Calculated properties

Calculations on monoclinic O3W (#14) with DD-RSH-CAM yield a calculated largest eigenvalue gap in the neighborhood of the Fermi level of 3.444 eV and a calculated HOMO-LUMO energy gap ΔEHL of 3.444 eV. When it is measured, the band gap is 2.8 eV (n-type).